First-principles data

* Fe6PdCuAl8 (P4/mmm, no. 123): DFT (r2SCAN) formation energy -0.30 eV/atom
* CuScO (P-3, no. 147): DFT (r2SCAN) volume per atom 13.0 Å3/atom
* cobalt diselenide (CoSe2) (Pnma, no. 62): DFT (r2SCAN) mass per unit volume 6.89 g/cm³, energy above the convex hull of competing phases 24 meV/atom, cohesive energy 3.57 eV/atom, total density of states (TDOS) at EF 0.36 per eV per atom; vs measured: CoSe2 (Pa-3): density 7.1618 g/cm³ (300 K)
* GaAl2V3O12(20-1) surface (C2, no. 5): DFT (r2SCAN) surface energy per unit area 0.98 J/m2
* PtSn3O5 (C2/c, no. 15): r²SCAN+rVV10 volume per atom 13.3 Å3/atom
* HfVO3 (P63/mmc): r²SCAN+U mass per unit volume 7.37 g/cm³, energy above the convex hull of competing phases 374 meV/atom, total density of states (TDOS) at EF 0.41 per eV per atom
* LiRuO3 (R-3, no. 148): DFT (r2SCAN) shear modulus of elasticity 25 GPa, E-modulus 67 GPa
* Co2BeSi (Fm-3m): DFT (r2SCAN) shear modulus of elasticity 137 GPa, E-modulus 346 GPa